orthorhombic ruthenium chromium antimonide (RuCrSb2) (Pmc21, No. 26), spins up-up-down-down | WC (remark: doubtful) | energy relative to the parallel start 71.80 meV per Cr atom
phenanthrene (C14H10) | r2SCAN+D4 | computed band gap 3.0 eV
Cu2AuAl (P4/mmm) | SOGGA | formation energy -0.2 eV/atom
monoclinic C7H3F2P (P21/m, No. 11) | HSEsol | computed band gap 3.4 eV
β-cristobalite SiO2 (I-42d, No. 122), -2.4% biaxial strain in the (100) plane | DFT-HSE06 (remark: doubtful: two programs disagree under PBEsol) | strain normal to the (100) plane -0.613 %
tetragonal sodium nickel chloride (Na2NiCl5) (I4mm, No. 107) | DFT-HSE06 (remark: doubtful: it relaxed to a cell whose proportions differ from the given one's by over 8%) | net magnetic moment 0.1 μB/atom
rhombohedral zinc aluminum selenide (ZnAl2Se4) (R-3m, No. 166), +3% biaxial strain in the (0001) plane, other dimensions held | r2SCAN+D4 | hole mass (harmonic mean over directions) 0.784 m_e
trigonal cadmium magnesium zinc selenide (CdMg3Zn4Se8) (P3m1, No. 156) | DFT-r2SCAN | formation energy -1.1 eV/atom
orthorhombic hafnium ruthenium germanide (HfRuGe) (Pnma, No. 62), -0.5% biaxial strain in the (100) plane | DFT-HSE06 | density of states within about 0.4 eV of the Fermi level 0.190 states/eV per atom
monoclinic Eu-Pd-Ag compound Eu2Pd2Ag (C2/c, No. 15) | DFT-HSE06 | formation energy -0.6 eV/atom
Cs6TaNbTe8 (P-43m) | DFT-PBEsol | formation energy -0.8 eV/atom
tetragonal Sc-Ru-Ir compound Sc4RuIr (I422, No. 97), at 4 GPa | DFT-PBEsol | elastic constant C33 219.1 GPa | elastic constant C44 18.91 GPa | Poisson's ratio (Hill average) 0.373 | longitudinal speed of sound in a polycrystal 4.914 km/s | transverse speed of sound in a polycrystal 2.213 km/s | elastic Debye temperature 279.8 K
hexagonal Mg-Y-Au compound MgYAu2 (P63/mmc, No. 194) | DFT-HSE06 | elastic constant C33 154.1 GPa | elastic constant C44 31.22 GPa | Poisson's ratio (Hill average) 0.337 | longitudinal speed of sound in a polycrystal 3.660 km/s | transverse speed of sound in a polycrystal 1.815 km/s | elastic Debye temperature 219.2 K
trigonal Au-Ni-In-Sn compound AuNi2InSn4 (P-3m1, No. 164), -1% biaxial strain in the (11-20) plane | r2SCAN+SOC | density of states within about 0.2 eV of the Fermi level 0.391 states/eV per atom
monoclinic In4Bi3PS4 (Cm, No. 8) | PET-OMAD-S (machine-learned potential) | bulk modulus 28 GPa
CaWO4 (I41/a), +3% biaxial strain in the (100) plane | DD-PBE0 | computed smallest direct gap 6.397 eV